When a tin atom occupying a titanium lattice site (site 1 of 2) in HfTi2Cr2N5 in R3m (1 in every 8 substituted) is calculated with OFR2 (remark: doubtful: it includes the strain energy of another functional's geometry), the ΔE_sub is 7.21 eV.

We ran PET-OMat-S (machine-learned potential) on a titanium atom occupying a hafnium lattice site in Cs2Ag2HfSe4 in C222 (1 in every 4 substituted) and found that its ΔE_sub is 0.46 eV.

When a lead atom occupying an aluminum lattice site (9-fold site) in La3Cu2Al3 in P21/m (1 in every 12 substituted) is calculated with PBEsol, the ΔE_sub is -0.29 eV.

We ran HSE06 on Sn substituting for Zn in Zn2SiO4 in I-42d (1 in 8) (remark: doubtful: it includes the strain energy of another functional's geometry) and found that its ΔE_sub is 2.35 eV.

When a zinc atom occupying a palladium lattice site in Ca4PdAg in P4/mcc (1 in every 4 substituted) is calculated with MS1 (remark: doubtful: it includes the strain energy of another functional's geometry), the ΔE_sub is 1.06 eV.

We ran optB88-vdW on a gold atom occupying a rhodium lattice site (site 1 of 3) in Sr2Rh4AgSb3 in P-4m2 (1 in every 16 substituted) (remark: doubtful: it includes the strain energy of another functional's geometry) and found that its ΔE_sub is 0.42 eV.

We ran PBEsol on an indium atom occupying a chromium lattice site in CrWN2 in Cm (1 in every 8 substituted) and found that its ΔE_sub is 3.35 eV.

When an antimony atom occupying a palladium lattice site in PdNiGe in P4/nmm (1 in every 8 substituted) is calculated with HSE06, the ΔE_sub is 3.66 eV.

We ran MS0 on an iodine atom occupying a selenium lattice site (site 1 of 3) in ZrSn4S7Se3 in P3m1 (1 in every 9 substituted) (remark: doubtful: it includes the strain energy of another functional's geometry) and found that its ΔE_sub is 0.53 eV.

We ran SevenNet-l3i5 (machine-learned potential) on a cadmium atom occupying an aluminum lattice site in Ca2AlO4 in I4/mmm (1 in every 5 substituted) and found that its ΔE_sub is 7.58 eV.

We ran r²SCAN+SOC on an indium atom occupying a silicon lattice site in PtNiSi in P4/nmm (1 in every 8 substituted) and found that its ΔE_sub is 1.60 eV.

When a titanium atom occupying a tantalum lattice site in Ta2Nb2Ru in I4/mmm (1 in every 10 substituted) is calculated with r²SCAN+SOC (remark: doubtful: it includes the strain energy of another functional's geometry), the ΔE_sub is -0.24 eV.

We ran LDA on a bismuth atom occupying a tin lattice site in TiSn2PtS8 in P-3m1 (1 in every 6 substituted) (remark: doubtful: it includes the strain energy of another functional's geometry) and found that its ΔE_sub is 1.42 eV.

When a gold atom occupying a rhodium lattice site (next to 5 Pt and 7 Rh) in Rh7Pt5 in C2/m (1 in every 21 substituted) is calculated with r2SCAN (remark: doubtful: it includes the strain energy of another functional's geometry), the ΔE_sub is 0.71 eV.

When a germanium atom occupying an indium lattice site (site 1 of 2) in CsInBr3 in R-3 (1 in every 6 substituted) is calculated with r²SCAN+D3(BJ)-ATM, the ΔE_sub is 1.45 eV.

We ran r2SCAN on a gallium atom occupying an aluminum lattice site (6-fold site) in Ba7Al13 in P-3m1 (1 in every 26 substituted) and found that its ΔE_sub is -0.29 eV.